{"compound": "interstitial N at the metastable form of the coincidence interface of tetragonal MoSi2(110) with O-terminated α-quartz SiO2(0001)", "system": "areal solute density 1/1.59 nm⁻², commensurate 9:7 surface cells, θ = 19°, ε(SiO2) = 4.4%, 4%", "method": "PBEsol", "remark": "not checked against measurements; an idealized interface, with no sites tried inside the SiO2; the partner has distorted; the clean interface may be only metastable", "most negative segregation energy from an interstitial site in bulk MoSi2 (negative if segregation is favoured) [eV]": -3.93}
{"compound": "R3c-LiTaO3, 180° wall on (10-10)", "system": "X DW, -3% biaxial strain ⊥ Ps", "method": "r2SCAN+rVV10", "remark": "not checked against measurements", "polarization change across the domain wall [μC/cm²]": 138.2, "normal expansion at the domain wall, δ⊥ [pm]": 2, "largest Bloch-like polar displacement in the wall [Å]": 0.000}
{"compound": "surface reaction SiClOH_ads → OH_ads + SiCl_ads on tetragonal WSi2(112), Si termination", "method": "RPBE//rev-vdW-DF2", "remark": "not checked against measurements", "reaction energy relative to isolated adsorbed species, without coadsorbate interactions [eV]": -0.27}
{"compound": "tetragonal (P42/nmc) HfO2 with Er on 6.25% of the cation sites and compensating vacancies on 1.56% of the O sites", "system": "clamped to the polar phase's (111) plane at -2% biaxial strain, in its own lowest orientation, one quasi-random Hf30Er2O63 cell", "method": "r2SCAN", "remark": "not checked against measurements; the tetragonal cell is distorted, and is tetragonal only on average", "smallest of the three pseudocubic lattice parameters [Å]": 5.082, "intermediate axis length of the pseudocubic unit cell [Å]": 5.102, "max(apc, bpc, cpc) [Å]": 5.238}
{"compound": "self-diffusion along the boundary of an hcp Ru (11-23)[1-100] symmetric tilt bicrystal", "method": "r2SCAN", "remark": "this method missed its lab check", "activation energy Q for diffusion parallel to [1-100], incl. any defect formation [eV]": 2.45, "activation energy Q for diffusion parallel to [11-2-2], incl. any defect formation [eV]": 2.45, "activation energy in the easiest direction minus the bulk value [eV]": -2.82}
{"compound": "Zr(NEtMe)4 adsorbed on Mo(110), with half a layer of O in threefold hollows (2×1)", "system": "coverage 0.55 per nm², intact", "method": "r2SCAN+rVV10", "remark": "at best metastable, as a reacted form is lower in r2SCAN+rVV10", "shortest bond from adsorbate Zr to surface O [Å]": 2.28, "shortest bond from adsorbate N to surface Mo [Å]": 2.28, "shortest bond from adsorbate H to surface Mo [Å]": 2.10, "largest Δr(Zr–N) upon adsorption [Å]": 0.304, "largest Δr(C–H) upon adsorption [Å]": 0.111, "largest Δr(C–N) upon adsorption [Å]": -0.044}
{"compound": "wurtzite ZnO(0001) with a bridging hydroxyl coverage of 5.6 OH/nm²", "system": "reaction O-H* + GaMe3 → O-GaMe2* + CH4 (first ligand exchange), in-plane supercell area 1.08 nm²", "method": "ωB97M-V//r2SCAN+rVV10", "remark": "r2SCAN+rVV10 missed its lab check on barriers; a more strongly bound state lies off this path; the polar slab has an unscreened field", "ΔE‡ (from the adsorbed state) [eV]": 1.39}
{"compound": "the gas-phase reaction HfPh(OMe)3 → Hf(OMe)3 + Ph", "method": "a collision-limit estimate on r2SCAN-D4//PBE0-D3(BJ)", "remark": "not checked against measurements", "upper-limit estimate of log10(k∞ / s⁻¹) at T = 200 °C": -16.7, "upper-limit estimate of log10(k∞ / s⁻¹) at T = 300 °C": -10.2, "upper-limit estimate of log10(k∞ / s⁻¹) at T = 400 °C": -5.6}
{"compound": "low-density a-InGaZnO4 (ρ = 5.24 g/cm³)", "system": "non-defective", "method": "HSE06 on r2SCAN geometries", "remark": "such values missed their lab check, which had only other elements; a learned potential made the glass", "mean ¹¹⁵In NQCC magnitude (C_Q, average of 8 quenched configurations) [MHz]": 230, "minimum over 8 quenched structures of the average absolute quadrupolar coupling C_Q for ¹¹⁵In [MHz]": 218, "upper end of the range of mean ¹¹⁵In C_Q magnitudes across 8 quenched samples [MHz]": 239, "scatter (1σ) of the mean size of the quadrupole coupling C_Q of ¹¹⁵In (over 8 quenched samples) [MHz]": 7}
{"compound": "hydroxylated m-ZrO2(-111) with 4.5 bridging OH/nm²", "system": "reaction O-H* + Mo(NtBu)2(NMe2)2 → O-Mo(NtBu)(NHtBu)(NMe2)2* (Mo(NtBu)2(NMe2)2 = bis(tert-butylimido)bis(dimethylamido)molybdenum), in-plane cell area 1.33 nm²", "method": "optB88-vdW//r2SCAN+rVV10", "remark": "r2SCAN+rVV10 missed its lab check on barriers; includes a rearrangement of the surface", "barrier height measured from the adsorbed state [eV]": 0.29}
{"compound": "c-In2O3", "system": "potassium substituting for indium (KIn), indium site of S6 point symmetry, defect with charge -2 e", "method": "PBEsol", "remark": "rough, as an atom is too loosely held to be harmonic", "radial force constant kr between K and each of its 6 nearest O neighbours [eV/Å²]": 2.5}
{"compound": "CaTiO3 (perovskite, 8 f.u. cell, 4 Sn in place of Ti)", "system": "1 SQS cell, unstressed, sp. gr. P1, apc ≤ bpc ≤ cpc, monodomain, 0 K, const. strain", "method": "PBEsol", "remark": "the same calculation in r2SCAN+rVV10 missed its lab check; the cell is polar, so this may be a frozen ferroelectric's response; r2SCAN+rVV10 overestimates undoped CaTiO3's permittivity", "Tr(ε_static)/3": 37.2, "static κ along the a axis": 55.4, "static relative permittivity along the b axis": 27.5, "static permittivity parallel to the c axis": 28.6}
{"compound": "elementary step C2H5* + * → CH3* + CH2* on Cu(111)", "method": "RPBE//rev-vdW-DF2", "remark": "not checked against measurements", "reaction energy relative to isolated adsorbed species, without coadsorbate interactions [eV]": 1.22}
{"compound": "one hafnium atom on an unsupported, defect-free monolayer of 1H-TaS2", "system": "adatom at its binding site", "method": "rev-vdW-DF2", "remark": "the same calculation in r2SCAN+rVV10 missed its lab check", "out-of-plane distance from the centre plane of the sheet [Å]": 2.41}
{"compound": "CoSi2", "space_group": "Fm-3m", "system": "silver substituting for cobalt (AgCo)", "method": "RPBE", "remark": "not checked against measurements", "formation energy above that of the most favorable Ag site, at the Co-rich extreme where the formation energy of a native defect falls to zero [eV]": 0.01, "formation energy above that of the most favorable Ag site, at the Si-rich extreme where the formation energy of a native defect falls to zero [eV]": 0.00, "ΔEf relative to the most stable Ag site (midpoint chemical potentials) [eV]": 0.00}
{"compound": "borosilicate glass with an atomic ratio B:Si = 4:15 (modeled as Si30B8O72)", "system": "reaction Si-O + H2O → Si-OH + H-O of one molecule with one Si-O bond, one bond selected for low ETS, r = 1.62 Å, CN(attacked Si) = 4 O, CN(leaving O) = 2 Si, θ(Si–O–Si) = 149°", "method": "PBE0-D3(BJ) on r2SCAN+rVV10 geometries", "remark": "the glass is a bond-switching model", "calculated HOMO–LUMO gap at Γ of the initial molecule-free cell [eV]": 8.28, "calculated band gap Eg of the simulation cell (Γ point, pre-reactive complex) [eV]": 7.91, "calculated Γ-point band gap of the cell at the transition state [eV]": 8.03, "calculated zone-center band gap of the reacted supercell [eV]": 8.28}
{"compound": "clean W(110)", "system": "reaction SiMe2(C2H4CF3)(NMe2) → SiMe2(C2H4CF3)* + NMe2* (SiMe2(C2H4CF3)(NMe2) = (dimethylamino)dimethyl(3,3,3-trifluoropropyl)silane), in-plane cell area 1.13 nm²", "method": "r2SCAN+rVV10", "remark": "crowded by its periodic images", "dTS(Si–N) of the bond cleaved in the reaction [Å]": 2.15, "lower limit on the imaginary-mode wavenumber at the TS [cm-1]": 61}
{"compound": "bare C54-TiSi2(001)", "system": "reaction Hf(NEtMe)4 → C12H31HfN4* + H* (by C-H scission, with further changes of bonds; Hf(NEtMe)4 = tetrakis(ethylmethylamido)hafnium), 1.57 nm² cell", "method": "r2SCAN+rVV10", "remark": "not checked against measurements; other bonds change too; the slab has a lower form", "reaction energy with the products still adsorbed, referenced to the separated reactants [eV]": -2.40}
{"compound": "product surface of O-H* + MoCl5 → O-MoCl4* + HCl on methylated amorphous SiO2 (a model for SiOCH with 2.8 Si-CH3 and 1.4 OH per square nanometer)", "system": "reaction MoCl4* + H2 → MoHCl3* + HCl, 10 Pa gas pressure, 1.45 nm² cell", "method": "transition-state theory on HSE06-D3(BJ)//r2SCAN+rVV10", "remark": "not checked against measurements; from a constrained structure, not a true saddle; one patch of a glass that a learned potential made; the reference surface relaxed to a lower form; the slab may have a lower form; with estimated vibrations", "log10 of the net rate per site in s⁻¹ at 150 °C, ignoring competing reactions": -3.3, "log10 of the net rate per site in s⁻¹ at 250 °C, ignoring competing reactions": -1.9, "log10 of the net rate per site in s⁻¹ at 350 °C, ignoring competing reactions": -1.0, "log10 of the net rate per site in s⁻¹ at 450 °C, ignoring competing reactions": -0.3}
{"compound": "gas-phase reaction Mo(OMe)5 → MoH(OMe)4 + HCHO", "method": "ωB97M-V//PBE0-D3(BJ)", "remark": "not checked against measurements; the saddle lies below the separated products", "one-step enthalpic barrier at 298 K [kJ/mol]": 183.0, "one-step activation free energy at 298 K and 1 bar [kJ/mol]": 185, "one-step activation free energy at 500 K and 1 bar [kJ/mol]": 185, "one-step activation free energy at 700 K and 1 bar [kJ/mol]": 186}
{"compound": "NiSi2", "space_group": "Fm-3m", "system": "randomly placed C atoms on Si sites, 12.1 per 100 lattice sites, or 18% of the Si sites", "method": "r2SCAN on PBEsol geometries", "remark": "the lattice partly rebuilt itself on relaxing; a cell changed shape, which a film might not allow; not fully relaxed", "approximate percentage of the projected density of states at EF on Ni atoms [%]": 68, "approximate percentage of the projected density of states at EF on Si atoms [%]": 24, "approximate percentage of the projected density of states at EF on C atoms [%]": 8}
{"compound": "wurtzite CdS", "space_group": "P6_3mc", "system": "ruthenium at an interstitial site (Ru_{i})", "method": "DD-RSH-CAM", "remark": "a lower state may be missing; this method missed its lab check on levels", "zero-phonon line (ZPL) for electron capture at q = +3 [eV]": 2.47, "lattice relaxation energy for electron capture by the +3 charge state [eV]": 0.26, "average phonon energy for electron capture in charge state +3 [meV]": 27, "lower bound on the electron–phonon coupling strength (Huang–Rhys S) for electron capture at defect charge +3": 10.0, "classical electron capture barrier for charge state +3 [eV]": 4.63, "PL peak position for radiative electron capture by the +3 charge state [eV]": 2.21}
{"compound": "fluorinated silicate glass (SiOF) containing 7 at.% F (Si36F8O68 cell)", "system": "one triplet O2 molecule, energetically preferred site in one glass model, centered 3.2 Å from the nearest atom of the unperturbed network, closest approach O–F at 3.14 Å", "method": "r2SCAN+rVV10", "remark": "not checked against measurements; the glass is a bond-switching model; the search can miss sites where the gas takes an electron or reacts", "insertion energy (from the gas phase, negative when bound) [eV]": -0.27, "zero-point energy correction to the solution energy [eV]": 0.01}
{"compound": "amorphous In-Ga-O with In:Ga = 1:1", "system": "In atom (bonded to 6 O; 3.73 Å from the defect) at an O vacancy holding one H (charge -1; as H on metal; the missing O was bonded to 1 In and 2 Ga; nearest metals Ga at 1.9 Å, Ga at 2.0 Å, In at 2.2 Å, In at 3.1 Å and Ga at 3.2 Å)", "method": "r2SCAN", "remark": "not checked against measurements; a learned potential made the glass; it may ionize in a larger cell; metals trap two of the electrons, and in HSE06 such forms are almost never as stable as charge +1; without the cell's charged background, about 0.2 eV higher per unit of positive charge; with the core hole its sign may differ", "initial-state In 1s core-level shift (CLS) from the mean In binding energy in the defect-free film [eV]": 0.15, "initial-state In 1s core-level binding energy shift relative to the same atom in the defect-free structure [eV]": -0.11}
{"compound": "interstitial H near the a-ZrO2/a-Al2O3 interface", "system": "z = 5.8 Å into a-ZrO2 (z = 0 at interface 2), nearest bonded atoms 1 O at q = +1 and 2 Zr at q = -1", "method": "HISS", "remark": "one site in one model; a metastable level in HSE06; the glass itself may hold the carrier; the H stays a proton, with its electrons on the stack's own atoms; the same calculation in HSE06 missed its lab check", "thermodynamic transition level ε(+1/0) relative to the valence band maximum of amorphous ZrO2 [eV]": 5.27}
{"compound": "β-Si3N4", "space_group": "P63/m", "system": "interstitial Si, charge -1, spin 1/2, about Cs symmetry, nucleus: Si with 4 N at 1.72 to 1.80 Å, 2.84 Å from the atom with the most spin, mean of 2 alike", "method": "PBEsol on HSE06 geometries", "Voronoi spin population of the atom [electrons]": 0.020}
{"compound": "chain-C6 adsorbed on Ir(111)", "system": "chain-C6: a chain of bare carbon atoms", "method": "optB88-vdW//rev-vdW-DF2", "remark": "the same calculation in rev-vdW-DF2 missed its lab check", "formation energy w.r.t. CH4(g) + H2(g) [eV]": 10.31}
{"compound": "the gas-phase reaction AuMe3(PEt3) → AuMe3 + PEt3", "method": "ωB97M-V//PBE0-D3(BJ)", "remark": "this method missed its lab check", "BDE_298 [kJ/mol]": 185.5, "Gibbs free energy change of the reaction at 298 K and 1 bar [kJ/mol]": 129, "Gibbs free energy change of the reaction at 500 K and 1 bar [kJ/mol]": 89, "Gibbs free energy change of the reaction at 700 K and 1 bar [kJ/mol]": 51}
{"compound": "amorphous In-Ga-Zn-O (In:Ga:Zn = 2:1:2)", "system": "O atom (bonded to 3 In and 1 Zn at 2.03 to 2.32 Å), defect-free, melt-quenched sample 1", "method": "HSE06 on r2SCAN geometries", "remark": "such values missed their lab check; a learned potential made the glass; the sign means little, as η is near 1", "¹⁷O quadrupole coupling C_Q (eQV_zz/h) [MHz]": 1.93}
{"compound": "Cu2O(100) with 5.6×10¹⁴ cm⁻² bridging OH (copper native oxide model)", "system": "reaction C4H12NOSi* + H2 → C4H13NOSi + H* at a full inhibitor layer of bis(dimethylamino)dimethylsilane (bound by SiMe2(NMe2)2 + H* → SiC4H12N* + C2H7N; 1.4 per nm²), 10 Pa gas pressure, 1.43 nm² cell", "method": "transition-state theory on optB88-vdW//r2SCAN+rVV10", "remark": "r2SCAN+rVV10 missed its lab check on layers' densities and losses", "log10 of the net rate per site in s⁻¹ at 150 °C, ignoring competing reactions": -9.1, "log10 of the net rate per site in s⁻¹ at 250 °C, ignoring competing reactions": -6.9, "log10 of the net rate per site in s⁻¹ at 350 °C, ignoring competing reactions": -5.4, "log10 of the net rate per site in s⁻¹ at 450 °C, ignoring competing reactions": -4.3}
{"compound": "h-BN", "system": "ruthenium at an interstitial site (Ru_{i})", "method": "DD-RSH-CAM", "remark": "a lower state may be missing; less sure for a partly filled d or f shell; this method missed its lab check", "trap level Et − Ev (+1/+2) [eV]": 2.20, "trap depth Ec − Et (+1/+2) [eV]": 4.53, "trap level Et − Ev (0/+1) [eV]": 3.44, "trap depth Ec − Et (0/+1) [eV]": 3.29}
{"compound": "β-Ga2O3", "space_group": "C2/m", "system": "Fe on Ga's site, on the Ga site with 6 O neighbours at a mean 2.00 Å, net spin 5 μB at charge 0 and 4 μB at charge -1", "method": "r2SCAN", "remark": "one charge would lose its carrier to a band; the host also self-traps holes; this level is far from its measurements; from an extrapolated curve; such barriers missed their lab check, and real ones can be far lower", "ΔEb for h⁺ capture (Marcus), initial charge state -1 [eV]": 2.21}